Simulation summary

[SCAN] GaInPI (#99): near-Fermi-level density of states (DOS, window half-width ≈ 0.2 eV) = 0.416 states/eV per atom, average v_F = 6.656 10⁵ m/s
[DFT-PBE] B2 TlMg (#221): near-Fermi-level density of states (DOS, window half-width ≈ 0.2 eV) = 0.408 states/eV per atom, average v_F = 12.26 10⁵ m/s, isotropically averaged Drude plasma energy = 8.449 eV, ⟨ρλ⟩ (orientational average) = 9.319 10⁻¹⁶ Ω m²
[LDA (VWN)] MoCrN2 (#194), biaxially strained by +2.4% in the (0001) plane: near-Fermi-level density of states (DOS, window half-width ≈ 0.2 eV) = 0.655 states/eV per atom
[DFT-PBEsol] MnVAsP (P3m1), at 6 GPa: near-Fermi-level density of states (DOS, window half-width ≈ 0.2 eV) = 0.693 states/eV per atom, average v_F = 2.315 10⁵ m/s, DOS spin polarization near E_F = 11.02 %, highest spin magnetic moment among all atomic sites = 1.596 μB
[DFT-PBE] LaLi4Rb (#191), -3% [0001] uniaxial strain, lateral dimensions fixed: near-Fermi-level density of states (DOS, window half-width ≈ 0.2 eV) = 0.875 states/eV per atom
[DFT-PBE] TiTa2C3 (#164), under uniaxial strain of -3.6% in the [0001] direction: near-Fermi-level density of states (DOS, window half-width ≈ 0.2 eV) = 0.315 states/eV per atom, energy relative to the unstrained structure = 21.04 meV atom⁻¹, uniaxial stress (+ tensile, − compressive) = -17.01 GPa
[DFT-PBE] TaWCN (R3m): near-Fermi-level density of states (DOS, window half-width ≈ 0.2 eV) = 0.303 states/eV per atom, average v_F = 6.925 10⁵ m/s
[revPBE] CoTe2, sheet: near-Fermi-level density of states (DOS, window half-width ≈ 0.2 eV) = 0.675 states/eV per atom
[r²SCAN+SOC] Pb3SiGe4 (P3m1): near-Fermi-level density of states (DOS, window half-width ≈ 0.2 eV) = 0.318 states/eV per atom
[revPBE] TiTaCN (P4/mmm): near-Fermi-level density of states (DOS, window half-width ≈ 0.2 eV) = 0.354 states/eV per atom, average v_F = 7.760 10⁵ m/s
[DFT-r2SCAN] NbTaTiN3 (#44), under uniaxial strain of -0.5% in the [010] direction: near-Fermi-level density of states (DOS, window half-width ≈ 0.2 eV) = 0.375 states/eV per atom, energy relative to the unstrained structure = 0.498 meV atom⁻¹, uniaxial stress (+ tensile, − compressive) = -3.088 GPa
[PW91] CoZnO2 (R-3m), started as R-3m (remark: not the ground state): near-Fermi-level density of states (DOS, window half-width ≈ 0.2 eV) = 0.722 states/eV per atom, average v_F = 1.221 10⁵ m/s, DOS spin polarization near E_F = -99.85 %, highest spin magnetic moment among all atomic sites = 2.548 μB